- TiCo5 (Cmmm): DFT (r2SCAN) (remark: doubtful) net spin moment 1.15 μB/atom